gaseous Te(NH2)(OtBu), name: amido(tert-butoxo)tellurium; ωB97X-D3(BJ); Te–N distance: 1.979 Å; Te–O distance: 1.955 Å; angle subtended at Te by N and O: 102 degrees